the SiHBr2 + I⁻ channel of DEA to gaseous SiHBr2I was studied in PBE0-D3(BJ)//ωB97X-D3(BJ) (remark: not checked against measurements), where its thermochemical onset at 0 K equals 0.06 eV.

Within DFT-r2SCAN, S migration by the interstitial mechanism in Pd (Fm-3m) (at the highest saddle for diffusion in three dimensions, S next to 4 Pd) (remark: run without spin, though r2SCAN would give the crystal moments) is found to have a partial charge on sulfur from Bader analysis of -0.02 e and a volume of the S atom's Bader basin of 11.8 Å³.

Al-doped Si3Ge (P-4m2, 0.694% of Si sites substituted, 2.5×10²⁰ cm⁻³) (ordered alloy, periodic array of neutral dopants, site beside 2 Si and 2 Ge, at the undoped r2SCAN lattice, site symmetry mm2, no spin-orbit coupling) was studied in TASK on r²SCAN geometries (remark: not checked against measurements; another form is close in energy, and other methods may prefer it), where its hole–dopant scattering potential (rms matrix element × cell volume) for states 0.40 Å⁻¹ apart and 0.08 eV from the band edge equals 210 eV Å³.

A C atom (bonded to 2 H and 2 C; C-C 1.51 to 1.52 Å) of intact adsorbed BuNH2 on pristine Mo(110) (coverage 0.89 per nm²) was studied in r²SCAN ΔSCF on r²SCAN+rVV10 geometries (remark: its lab check passed, but had no case like this), where its binding energy E_b of the carbon 1s level with respect to the Fermi energy after calibration to one experimental line equals 285.04 eV.